Simulation summary

r2SCAN run on a-InGaZnO4 obtained at a quenching rate of 3 K ps⁻¹, without defects (remark: such values missed their lab check; a learned potential made the glass) finished: average absolute oxygen-17 quadrupole coupling constant C_Q (mean of 7 quenched samples) = 3.64 MHz, mean absolute C_Q(¹⁷O), min. of 7 quenched samples = 3.33 MHz, upper end of the range of mean ¹⁷O C_Q magnitudes across 7 quenched samples = 3.84 MHz, scatter (1σ) of the mean size of the quadrupole coupling C_Q of ¹⁷O (over 7 quenched samples) = 0.16 MHz, mean size of the quadrupole coupling C_Q of ⁶⁷Zn (mean over 7 quenched samples) = 21.7 MHz, mean size of the quadrupole coupling C_Q of ⁶⁷Zn (lowest of 7 quenched samples) = 20.6 MHz
LAK on r2SCAN geometries run on a-InGaZnO (In:Ga:Zn = 2:1:3), 90 O atoms, quenched structure 2, no defects (remark: such values missed their lab check; a learned potential made the glass) finished: mean abs(C_Q) of O-17 over all sites = 2.99 MHz, average magnitude of C_Q(¹⁷O) for the 27 O atoms bonded to 3 metals = 3.98 MHz, average magnitude of C_Q(¹⁷O) for the 63 O atoms bonded to 4 metals = 2.56 MHz
r2SCAN with semicore states run on a-InGaZnO (In:Ga:Zn = 3:1:1), 98 O atoms, quenched structure 2, no defects (remark: such values missed their lab check; a learned potential made the glass) finished: mean abs(C_Q) of O-17 over all sites = 3.06 MHz, average magnitude of C_Q(¹⁷O) for the 32 O atoms bonded to 3 metals = 4.41 MHz, average magnitude of C_Q(¹⁷O) for the 66 O atoms bonded to 4 metals = 2.41 MHz
r2SCAN with semicore states run on amorphous In-Ga-Zn oxide (In:Ga:Zn = 1:3:2), 96 O atoms, defect-free, quenched sample 5 (remark: such values missed their lab check; a learned potential made the glass) finished: mean abs(C_Q) of O-17 over all sites = 4.16 MHz, average magnitude of C_Q(¹⁷O) for the 65 O atoms bonded to 3 metals = 4.93 MHz, average magnitude of C_Q(¹⁷O) for the 30 O atoms bonded to 4 metals = 2.45 MHz
LAK on r2SCAN geometries run on a-InGaZnO (In:Ga:Zn = 1:2:1), 99 O atoms, quenched structure 3, no defects (remark: such values missed their lab check; a learned potential made the glass) finished: mean abs(C_Q) of O-17 over all sites = 3.79 MHz, average magnitude of C_Q(¹⁷O) for the 61 O atoms bonded to 3 metals = 4.57 MHz, average magnitude of C_Q(¹⁷O) for the 38 O atoms bonded to 4 metals = 2.52 MHz
LAK on r2SCAN geometries run on a-InGaZnO (In:Ga:Zn = 2:1:1), without defects (remark: such values missed their lab check; a learned potential made the glass) finished: average absolute oxygen-17 quadrupole coupling constant C_Q (mean of 7 quenched samples) = 3.31 MHz, mean absolute C_Q(¹⁷O), min. of 7 quenched samples = 3.11 MHz, upper end of the range of mean ¹⁷O C_Q magnitudes across 7 quenched samples = 3.53 MHz, scatter (1σ) of the mean size of the quadrupole coupling C_Q of ¹⁷O (over 7 quenched samples) = 0.17 MHz, mean size of the quadrupole coupling C_Q of ⁶⁷Zn (mean over 7 quenched samples) = 23.0 MHz, mean size of the quadrupole coupling C_Q of ⁶⁷Zn (lowest of 7 quenched samples) = 20.3 MHz
r2SCAN with semicore states run on a-InGaZnO (In:Ga:Zn = 1:1:2), 90 O atoms, quenched structure 3, no defects (remark: such values missed their lab check; a learned potential made the glass) finished: mean abs(C_Q) of O-17 over all sites = 3.29 MHz, average magnitude of C_Q(¹⁷O) for the 35 O atoms bonded to 3 metals = 4.46 MHz, average magnitude of C_Q(¹⁷O) for the 55 O atoms bonded to 4 metals = 2.54 MHz
HSE06 on r2SCAN geometries run on amorphous indium gallium oxide with an atomic In:Ga ratio of 1:1, 108 O atoms, quenched structure 4, no defects (remark: such values missed their lab check; a learned potential made the glass) finished: mean abs(C_Q) of O-17 over all sites = 4.62 MHz, average magnitude of C_Q(¹⁷O) for the 75 O atoms bonded to 3 metals = 5.34 MHz, average magnitude of C_Q(¹⁷O) for the 31 O atoms bonded to 4 metals = 2.78 MHz
r2SCAN with semicore states run on a-InGaZnO (In:Ga:Zn = 1:3:6), 84 O atoms, quenched structure 1, no defects (remark: such values missed their lab check; a learned potential made the glass) finished: mean abs(C_Q) of O-17 over all sites = 3.63 MHz, average magnitude of C_Q(¹⁷O) for the 34 O atoms bonded to 3 metals = 4.85 MHz, average magnitude of C_Q(¹⁷O) for the 49 O atoms bonded to 4 metals = 2.75 MHz
r2SCAN with semicore states run on a-InGaZnO (In:Ga:Zn = 4:2:3), 96 O atoms, quenched structure 2, no defects (remark: such values missed their lab check; a learned potential made the glass) finished: mean abs(C_Q) of O-17 over all sites = 3.61 MHz, average magnitude of C_Q(¹⁷O) for the 40 O atoms bonded to 3 metals = 4.89 MHz, average magnitude of C_Q(¹⁷O) for the 56 O atoms bonded to 4 metals = 2.69 MHz
HSE06 on r2SCAN geometries run on amorphous In2O3 (a-In2O3), without defects (remark: such values missed their lab check; a learned potential made the glass) finished: average absolute oxygen-17 quadrupole coupling constant C_Q (mean of 4 quenched samples) = 3.28 MHz, mean absolute C_Q(¹⁷O), min. of 4 quenched samples = 3.10 MHz, upper end of the range of mean ¹⁷O C_Q magnitudes across 4 quenched samples = 3.51 MHz, scatter (1σ) of the mean size of the quadrupole coupling C_Q of ¹⁷O (over 4 quenched samples) = 0.17 MHz
r2SCAN run on a-InGaZnO (In:Ga:Zn = 3:1:2), 96 O atoms, quenched structure 7, no defects (remark: such values missed their lab check; a learned potential made the glass) finished: mean abs(C_Q) of O-17 over all sites = 3.07 MHz, average magnitude of C_Q(¹⁷O) for the 29 O atoms bonded to 3 metals = 4.25 MHz, average magnitude of C_Q(¹⁷O) for the 67 O atoms bonded to 4 metals = 2.55 MHz
r2SCAN with semicore states run on amorphous In-Zn oxide (In:Zn = 1:1), 90 O atoms, defect-free, quenched sample 4 (remark: such values missed their lab check; a learned potential made the glass) finished: mean abs(C_Q) of O-17 over all sites = 2.56 MHz, average magnitude of C_Q(¹⁷O) for the 13 O atoms bonded to 3 metals = 4.13 MHz, average magnitude of C_Q(¹⁷O) for the 73 O atoms bonded to 4 metals = 2.29 MHz, average magnitude of C_Q(¹⁷O) for the 4 O atoms bonded to 5 metals = 2.27 MHz
r2SCAN run on amorphous Ga2O3, 108 O atoms, defect-free, quenched sample 1 (remark: such values missed their lab check; a learned potential made the glass) finished: mean abs(C_Q) of O-17 over all sites = 5.11 MHz, average magnitude of C_Q(¹⁷O) for the 98 O atoms bonded to 3 metals = 5.26 MHz, average magnitude of C_Q(¹⁷O) for the 9 O atoms bonded to 4 metals = 3.22 MHz
r2SCAN run on amorphous Ga-Zn oxide (Ga:Zn = 1:5), 78 O atoms, defect-free, quenched sample 1 (remark: such values missed their lab check; a learned potential made the glass) finished: mean abs(C_Q) of O-17 over all sites = 2.99 MHz, average magnitude of C_Q(¹⁷O) for the 24 O atoms bonded to 3 metals = 4.47 MHz, average magnitude of C_Q(¹⁷O) for the 53 O atoms bonded to 4 metals = 2.34 MHz
r2SCAN run on amorphous indium gallium oxide with an atomic In:Ga ratio of 3:1, 108 O atoms, quenched structure 2, no defects (remark: such values missed their lab check; a learned potential made the glass) finished: mean abs(C_Q) of O-17 over all sites = 3.68 MHz, average magnitude of C_Q(¹⁷O) for the 53 O atoms bonded to 3 metals = 4.76 MHz, average magnitude of C_Q(¹⁷O) for the 55 O atoms bonded to 4 metals = 2.63 MHz
r2SCAN with semicore states run on amorphous gallium zinc oxide with an atomic Ga:Zn ratio of 5:1, 102 O atoms, quenched structure 1, no defects (remark: such values missed their lab check; a learned potential made the glass) finished: mean abs(C_Q) of O-17 over all sites = 4.81 MHz, average magnitude of C_Q(¹⁷O) for the 80 O atoms bonded to 3 metals = 5.35 MHz, average magnitude of C_Q(¹⁷O) for the 20 O atoms bonded to 4 metals = 2.59 MHz
r2SCAN with semicore states run on amorphous indium zinc oxide with an atomic In:Zn ratio of 1:3, 81 O atoms, quenched structure 3, no defects (remark: such values missed their lab check; a learned potential made the glass) finished: mean abs(C_Q) of O-17 over all sites = 2.33 MHz, average magnitude of C_Q(¹⁷O) for the 4 O atoms bonded to 3 metals = 3.68 MHz, average magnitude of C_Q(¹⁷O) for the 74 O atoms bonded to 4 metals = 2.25 MHz, average magnitude of C_Q(¹⁷O) for the 3 O atoms bonded to 5 metals = 2.34 MHz
HSE06 on r2SCAN geometries run on a-InGaZnO (In:Ga:Zn = 2:2:1), 98 O atoms, quenched structure 1, no defects (remark: such values missed their lab check; a learned potential made the glass) finished: mean abs(C_Q) of O-17 over all sites = 4.26 MHz, average magnitude of C_Q(¹⁷O) for the 60 O atoms bonded to 3 metals = 5.21 MHz, average magnitude of C_Q(¹⁷O) for the 38 O atoms bonded to 4 metals = 2.76 MHz
r2SCAN run on a-InGaZnO (In:Ga:Zn = 10:1:1), 105 O atoms, quenched structure 2, no defects (remark: such values missed their lab check; a learned potential made the glass) finished: mean abs(C_Q) of O-17 over all sites = 3.07 MHz, average magnitude of C_Q(¹⁷O) for the 36 O atoms bonded to 3 metals = 4.58 MHz, average magnitude of C_Q(¹⁷O) for the 69 O atoms bonded to 4 metals = 2.29 MHz
r2SCAN with semicore states run on amorphous indium zinc oxide with an atomic In:Zn ratio of 1:5, 78 O atoms, quenched structure 2, no defects (remark: such values missed their lab check; a learned potential made the glass) finished: mean abs(C_Q) of O-17 over all sites = 2.31 MHz, average magnitude of C_Q(¹⁷O) for the 73 O atoms bonded to 4 metals = 2.30 MHz, average magnitude of C_Q(¹⁷O) for the 4 O atoms bonded to 5 metals = 1.97 MHz
r2SCAN run on a-InGaZnO (In:Ga:Zn = 5:1:6), 90 O atoms, quenched structure 3, no defects (remark: such values missed their lab check; a learned potential made the glass) finished: mean abs(C_Q) of O-17 over all sites = 3.00 MHz, average magnitude of C_Q(¹⁷O) for the 24 O atoms bonded to 3 metals = 4.28 MHz, average magnitude of C_Q(¹⁷O) for the 65 O atoms bonded to 4 metals = 2.56 MHz
LAK on r2SCAN geometries run on a-InGaZnO (In:Ga:Zn = 1:1:4), 84 O atoms, quenched structure 4, no defects (remark: such values missed their lab check; a learned potential made the glass) finished: mean abs(C_Q) of O-17 over all sites = 2.89 MHz, average magnitude of C_Q(¹⁷O) for the 23 O atoms bonded to 3 metals = 4.28 MHz, average magnitude of C_Q(¹⁷O) for the 61 O atoms bonded to 4 metals = 2.37 MHz
r2SCAN run on a-InGaZnO (In:Ga:Zn = 2:1:2), 91 O atoms, quenched structure 1, no defects (remark: such values missed their lab check; a learned potential made the glass) finished: mean abs(C_Q) of O-17 over all sites = 3.15 MHz, average magnitude of C_Q(¹⁷O) for the 37 O atoms bonded to 3 metals = 4.40 MHz, average magnitude of C_Q(¹⁷O) for the 54 O atoms bonded to 4 metals = 2.29 MHz
LAK on r2SCAN geometries run on a-InGaZnO (In:Ga:Zn = 2:3:1), 102 O atoms, quenched structure 1, no defects (remark: such values missed their lab check; a learned potential made the glass) finished: mean abs(C_Q) of O-17 over all sites = 3.96 MHz, average magnitude of C_Q(¹⁷O) for the 66 O atoms bonded to 3 metals = 4.61 MHz, average magnitude of C_Q(¹⁷O) for the 35 O atoms bonded to 4 metals = 2.73 MHz
LAK on r2SCAN geometries run on a-InGaZnO (In:Ga:Zn = 3:2:1), 102 O atoms, quenched structure 2, no defects (remark: such values missed their lab check; a learned potential made the glass) finished: mean abs(C_Q) of O-17 over all sites = 3.55 MHz, average magnitude of C_Q(¹⁷O) for the 55 O atoms bonded to 3 metals = 4.50 MHz, average magnitude of C_Q(¹⁷O) for the 46 O atoms bonded to 4 metals = 2.47 MHz
LAK on r2SCAN geometries run on a-InGaZnO (In:Ga:Zn = 5:1:3), 96 O atoms, quenched structure 1, no defects (remark: such values missed their lab check; a learned potential made the glass) finished: mean abs(C_Q) of O-17 over all sites = 2.62 MHz, average magnitude of C_Q(¹⁷O) for the 23 O atoms bonded to 3 metals = 3.85 MHz, average magnitude of C_Q(¹⁷O) for the 73 O atoms bonded to 4 metals = 2.23 MHz